Computed values

An ordered monolayer of the alcohol C10H5F17O (R-OH → RO* + ½ H2, R = 1H,1H,2H,2H-perfluorodecyl) on clean Pt(111) single-crystal surface (3.75 molecules/nm², 1 per cell) was studied in BEEF-vdW on rev-vdW-DF2 geometries (remark: this kind of calculation missed its lab check; such changes were mostly too negative), where its overlayer-induced change in work function ΔW equals 0.47 eV.

the reaction RuCp2* → Ru(cyclo[CCHCHCHCH])(Cp)* + H* on Al-terminated RuAl(100) precovered with 22.3 Ru per nm² (slab area 1.61 × 10⁻¹⁴ cm² per cell) was studied in RPBE//rev-vdW-DF2 (remark: an adsorbate's ring lies on the surface, and has nearly left its metal; it may split as it lands; the program warned about an electronic state; the search may have missed a lower arrangement of the layer), where its reaction barrier measured from the adsorbed reactant equals 1.07 eV.

Within r2SCAN, Sn_Rh at the Σ3 (112)[1-10] STGB in CsCl-type RhAl (solute at the Rh site with the most free volume, 1 atom per 0.87 nm²) (remark: not checked against measurements) is found to have a segregation energy from substitutional solution in the RhAl bulk (negative when the solute is bound) of -1.35 eV.

Within HSE06, a P dopant on a Si site in zirconium orthosilicate in I4<sub>1</sub>/amd (overall spin moment 1 μB when the defect charge is -2, 0 μB when it is -3, metastable arrangement when it is -3) (remark: one charge is never the lowest (negative U); such values missed their lab check) is found to have a FWHM at 0 K of the luminescence from hole capture by a centre of charge -3 of 0.56 eV.

Within r2SCAN, vacancy-mediated Rh diffusion in molybdenum disilicide in I4/mmm (starting from Rh_Si + V_Si, lowest-energy pair with Rh moved to the Mo site) (remark: this method missed its lab check; may not be converged with the cell's size; an upper bound) is found to have an activation energy of diffusion at a fixed vacancy concentration of 0.34 eV.

Within DD-r2SCAN, Al on Ge's site next to F on O's site in α-quartz GeO2 in P3121 (in its lowest form at each charge) (remark: its two charges lie on unlike sites or axes; not checked against measurements) is found to have a (0/+) charge transition level above the VBM of 1.82 eV, a pressure coefficient of the (+1/0) transition level relative to the valence band maximum of 15 meV/GPa and a ∂(E<sub>CBM</sub> − ε(+1/0))/∂P of 32 meV/GPa.

An In atom (bonded to 6 O at 2.10 to 2.33 Å) in indium gallium oxide (amorphous, 2 In per 1 Ga) (defect-free, melt-quenched sample 4) was studied in r2SCAN (remark: such values missed their lab check, which had only other elements; a learned potential made the glass), where its ¹¹⁵In quadrupolar coupling constant C_Q equals -149 MHz and its EFG tensor asymmetry equals 0.84.

Vacancy-mediated Bi diffusion in AlMo<sub>3</sub> in Pm-3n (occupying the Mo lattice site, associated with a missing Mo atom) was studied in r2SCAN (remark: this method missed its lab check; an upper bound), where its activation energy of diffusion at a fixed vacancy concentration equals 2.08 eV.

A Zn atom (bonded to 4 O; 3.51 Å from the defect) at an O vacancy (charge 0; the missing O was bonded to 2 In and 2 Zn; nearest metals Zn at 1.6 Å, In at 1.9 Å, In at 2.4 Å, Zn at 2.6 Å and Ga at 3.3 Å) in amorphous In-Ga-Zn oxide (In:Ga:Zn = 1:1:2) was studied in r2SCAN (remark: such values missed their lab check; a learned potential made the glass), where its zinc-67 quadrupolar coupling C_Q equals -17.4 MHz and its EFG tensor asymmetry equals 0.62.

Within optB88-vdW//rev-vdW-DF2, Rh(C2H4)2(acac) adsorbed on Rh(111) precovered with 11.4 Al per nm² (1.57 nm² cell, acac: acetylacetonate) (remark: the same calculation in rev-vdW-DF2 missed its lab check on clean surfaces; the surface itself rearranges; it may split as it lands; the layer has a lower arrangement that the search missed; the search may have missed a lower arrangement of the layer) is found to have an E<sub>ads</sub> (negative if bound) of -4.82 eV.

Within RPBE//r2SCAN+rVV10, the reaction SiH3* → SiH2* + H* (further dissociation; following SiH4 → SiH3* + H*; the grafted Si is bonded to three Ta of the surface) on unpassivated Ta(110) surface (slab model with a 1.23 nm² lateral cell) (remark: not checked against measurements) is found to have an E<sub>act</sub> of 0.06 eV and an activation energy of the reverse reaction of 0.55 eV.

Within r2SCAN+rVV10//rev-vdW-DF2, the reaction Ru(tmm)(CO)3* → Ru(tmm)(CO)2* + CO* on Ru(10-15) precovered with 8.9 O per nm² (1.69 nm² cell, tmm: trimethylenemethane) (remark: the same calculation in rev-vdW-DF2 missed its lab check on clean surfaces' barriers; the layer rearranges into a higher form than its reference, and a lower one may exist; an adsorbed state may be short-lived; the layer has a lower arrangement that the search missed; the barrier may be far too high, as the path may not begin at the reactant's lowest pose; the search may have missed a lower arrangement of the layer) is found to have a reaction barrier measured from the adsorbed reactant of 0.54 eV.

one Si atom on free-standing graphene with a trivacancy was studied in HSE06-D3(BJ) on r2SCAN+rVV10 geometries (remark: barely checked against measurements), where its E<sub>ads</sub> at the preferred site (vs. isolated atom, > 0 if bound) equals 8.35 eV and its ΔE<sub>trap</sub> at the deepest site (relative to a pristine-sheet adatom, negative if trapped) equals -7.81 eV.

An O atom (bonded to 1 In and 2 Zn; to 2 In and 2 Zn without the defect; 2.34 Å from the defect) at interstitial H (charge -1; as a hydroxyl; nearest metals Ga at 2.4 Å, Zn at 2.5 Å, In at 2.6 Å, Zn at 2.8 Å and Zn at 2.8 Å) in amorphous In-Ga-Zn oxide (In:Ga:Zn = 1:3:2) was studied in LAK on r2SCAN geometries (remark: such values missed their lab check; a learned potential made the glass; metals trap two of the electrons, and in HSE06 such forms are almost never as stable as charge +1), where its nuclear quadrupole coupling constant C_Q of ¹⁷O equals 4.96 MHz.

the reaction SiH3SiH2* → SiH3* + SiH2* on Ni-terminated δ-Ni2Si(100) (axes b < a < c) precovered with 13.4 Si per nm² (slab area 1.05 × 10⁻¹⁴ cm² per cell) was studied in r2SCAN+rVV10//rev-vdW-DF2 (remark: not checked against measurements; the surface itself rearranges), where its ΔE<sub>r</sub> (each adsorbed species calculated separately) equals -0.55 eV.

Within rev-vdW-DF2, Si<sub>2</sub>Cl<sub>6</sub> adsorbed on Si-terminated PtSi(011) (axes b < a < c) carrying 5.1 preadsorbed F per nm² (slab area 1.58 × 10⁻¹⁴ cm² per cell) (remark: this method missed its lab check on clean surfaces) is found to have an E<sub>ads</sub> (negative if bound) of -0.42 eV and a ΔΔE_ads vs. clean surface (positive = weaker binding) of 0.09 eV.

the gas-phase dissociative electron attachment e⁻ + Te(OiPr)2 → Te(OiPr) + OiPr⁻ was studied in B2GP-PLYP-D3(BJ)//ωB97X-D3(BJ) (remark: not checked against measurements), where its minimum energy thermochemically required for the reaction at 0 K equals 0.71 eV.

Within HSE06 on r2SCAN+rVV10 geometries, polar o-ZrO<sub>2</sub> co-doped with cation-site Y (6.25%) and anion-site Cl (3.12%) (unstressed, a single quasi-random Zr<sub>30</sub>Y<sub>2</sub>O<sub>62</sub>Cl<sub>2</sub> supercell, uniform P reversal in which polar and spacer layers trade places) (remark: the band's highest image may be no saddle; another path to the same state is lower) is found to have a calculated energy gap (at the transition state) of 5.83 eV.

the aqueous cleavage of the Zr-O bond of Zr(OH)3-OZr(OH)3 (a cluster model of ZrO2) by H3PO4 (no further explicit waters, etchant at 1 mol/L, a path on which the metal first binds the new group) was studied in LC-ωPBE-D3(BJ)/SMD//B3LYP-D4 (remark: this method missed its lab check; the metal has fewer neighbors than in many solids, so may react far more easily than its film; the metal may hold too few waters; ωB97M-V's barriers on metals are below measured ones; forms with a further bridge, which can be much lower, were left out), where its ΔG‡(25 °C, largest rise from reactants or any earlier minimum, incl. off-path) equals 54.2 kJ/mol and its log10 of the per-bond transition state theory rate in s⁻¹ at 25 °C in 1 M etchant equals 3.3.

A C atom (in C5HF6O2; bonded to O and 2 C; one of 2 alike) of reacted hexafluoroacetylacetone (enol) (split into C5HF6O2 (on Zn) and H (on O)) on hydroxylated wurtzite ZnO(10-10) bearing terminal OH, bridging OH and H<sub>2</sub>O at 3.0, 3.0 and 3.0 per nm² respectively (0.75 nm⁻² coverage) was studied in HSE06 ΔSCF on r2SCAN+rVV10 geometries (remark: its lab check passed, but had no case like this; other products may be lower; less sure, as electrons probably drifted into a level that the hole pulls down), where its E<sub>B</sub>(C 1s) (adsorbate-free surface E<sub>vac</sub> = 0, calibrated to one experimental line) equals 292.53 eV.

an extra Ir atom in amorphous WO3 (charge +1, Fermi level at mid-gap, mean over cells' lowest sites) was studied in r2SCAN+rVV10 on r2SCAN geometries (remark: not checked against measurements; a learned potential made the glass; charge or spin leaves the guest in some cells; an electronic state is unsure), where its E<sub>sol</sub> (ref. bulk Ir) equals 0.81 eV and its dissolution energy with respect to a free Ir atom equals -6.77 eV.

The reaction Si-O + HBr → Si-Br + H-O of one molecule with one Si-O bond in amorphous fluorinated silicon oxide (SiOF) with 7 at.% fluorine (simulation cell Si<sub>36</sub>F<sub>8</sub>O<sub>68</sub>) (one site chosen for a low TS energy: bond length 1.62 Å, Si under attack bound to 1 F and 3 O, departing O bound to 2 Si, ∠Si–O–Si = 122°) was studied in r2SCAN+rVV10 (remark: this method missed its lab check on reaction energies; the glass is a bond-switching model; the attacked bond doesn't fully break), where its ΔE<sub>r</sub> with respect to the isolated gas molecule and the empty glass host (exothermic if < 0) equals 0.50 eV.

Pt on Si's site with added H near the interface of Si4O5N2 on Si(001) (3.4 Å into the Si from interface 1) was studied in HSE06 (remark: one site in one model), where its M<sub>tot</sub> (spin) for charge state -1 equals 0.00 μB.

A defect pair of a C dopant on a Si site and an O vacancy in alpha-quartz silicon dioxide in P3<sub>2</sub>21 (overall spin moment 1 μB when the defect charge is +1, 0 μB when it is 0, metastable arrangement when it is +1) was studied in r2SCAN (remark: one charge is never the lowest (negative U); one vibration describes it poorly; from an extrapolated curve; such values missed their lab check), where its Huang–Rhys factor S for relaxation in charge state +1 from the geometry of charge state 0 equals 130.